Computed values

PBEsol predicts that Au2NiZn in P4mm has a mean ρ0 × λ over crystal directions of 8.985 10⁻¹⁶ Ω m², a basal-plane resistivity scaling figure of merit (ρ0λ) of 9.101 10⁻¹⁶ Ω m², a c-axis resistivity–mean free path product of 8.761 10⁻¹⁶ Ω m², a polycrystalline Poisson's ratio ν (Hill average) of 0.429, a longitudinal acoustic velocity (polycrystalline average) of 3.664 km/s and a transverse elastic wave velocity in the polycrystal of 1.288 km/s.
OFR2 predicts that As2CsMg2Na in P4mm has a hole effective mass (harmonic mean over directions) of 0.621 m0.
PET-OMAD-S (machine-learned potential) predicts that ReSiTi in P-62m has a V/N of 14 Å^3/atom.
MACE-MPA-0 (machine-learned potential) predicts that Cr3MoTi2 in R-3m has a transverse elastic wave velocity in the polycrystal of 2.799 km/s and an elastic Debye temperature θD of 386.6 K.
WC gives CrRh4 in I4/m (uniaxial ε_[100] = +1%, ε⊥ = 0) a magnetic moment per atom of 0.3 μ_B/atom.
r²SCAN+D3(BJ) gives K3RbSe4Zn2 in Cm a hole effective mass (harmonic mean over directions) of 1.716 m0 and a formation energy referenced to the Ibam phases of K2ZnSe2 and Rb2ZnSe2 of 3.467 meV/atom.
vdW-DF2 gives CdHg3Se3Te in R3m an arithmetic mean of the Voigt and Reuss shear moduli of 8.59 GPa, a Hill-averaged Young's modulus of 23.73 GPa, a C11 of 45.48 GPa, a C12 of 23.20 GPa, a C13 of 27.28 GPa and a C33 of 57.79 GPa.
r²SCAN+rVV10 predicts that CdIn2O6Zn2 in R3m (under 5 GPa pressure) has a V/N of 13 Å^3/atom.
r2SCAN gives As2SiSr in I-42d a hole effective mass (harmonic mean over directions) of 0.303 m0.
BLYP+D3 predicts that α-O in C2/m (at 1.5 GPa) has a maximum atom-resolved spin moment of 1.000 μ_B.
PET-MAD-S 1.6 (machine-learned potential) predicts that F2HK3 in P-3m1 has a V/N of 20 Å^3/atom.
r2SCAN gives PtV in Cmmm a lowest optical-branch frequency at the BZ center (negative for an imaginary mode) of -45.40 cm-1.
PBEsol gives F2HLi in P6_3/mmc (remark: doubtful: two programs disagree under PBEsol) a static relative permittivity of 7.
r²SCAN+SOC gives Cd2Zn3 in P-3m1 (at the lattice parameters of Au2Zn3) an average DOS within approximately ±0.2 eV of the Fermi level of 0.229 states/eV per atom.
N12 predicts that KRbSe2Zn in Ima2 has an elastic Debye temperature θD of 171.3 K.
HISS gives Co3LaPd2 in Cmmm a magnetic moment per atom of 1.0 μ_B/atom.
r²SCAN+SOC predicts that LaLiSTe in R-3m (+1.5% (10-10) biaxial strain, out-of-plane dimension fixed) has a strain-induced change in total energy of 3.687 meV/atom and an average in-plane normal stress (+ tensile, − compressive) of 1.364 GPa.
PBEsol gives AlSnZr6 in P-6m2 (at the lattice parameters of MgZr6Sn) a phonon-limited basal-plane resistivity at 300 K of 132.3 uOhm cm, a phonon resistivity ρph parallel to c at T = 300 K of 45.06 uOhm cm, an electron-phonon coupling constant λ of 0.466 and an electron mean free path (EMFP) at 300 K of 3.367 nm.
HSE06 predicts that CdS4SeZn4 in Imm2 has a theoretical direct band gap of 2.661 eV.
r²SCAN-L gives Li2Se2SnSrTe2 in Fmm2 a hole effective mass (harmonic mean over directions) of 0.649 m0.
WC predicts that SSe2Y2 in Immm (remark: without LO-TO splitting) has a top zone-centre optical mode of 268 cm-1.
r²SCAN+rVV10 predicts that LaNiCuGa in R3m (-3% uniaxial strain along [1-100]) has a V/N of 18 Å^3/atom.
GAM gives O5Pb4S3 in P1 (remark: doubtful: it includes the strain energy of another functional's geometry) a formation energy referenced to the Pbcn phases of PbO2 and PbS2 of 271.1 meV/atom.
r2SCAN predicts that Ba2Cd3O6Zn in C2 has a formation energy per atom of -1.8 eV/atom.